Computed values

| crystal | system | theory | remark | O 1s binding energy shift in the initial-state approximation, relative to the O mean in the pristine film [eV] | initial-state contribution to the O 1s binding energy shift, referenced to the same atom with no defect present [eV] |
|---|---|---|---|---|---|
| amorphous InGaZnO4 (a-InGaZnO4) | O atom (bonded to 1 In, 1 Ga and 1 Zn; 3.84 Å from the defect) at interstitial H (charge -1; as a hydroxyl; nearest metals Ga at 2.4 Å, Ga at 2.5 Å, Ga at 2.7 Å, In at 2.8 Å and Ga at 2.9 Å) | r²SCAN | not checked against measurements; a learned potential made the glass; it may ionize in a larger cell; metals trap two of the electrons, and in HSE06 such forms are almost never as stable as charge +1; without the cell's charged background, about 0.2 eV higher per unit of positive charge; with the core hole its sign may differ | -0.57 | 0.03 |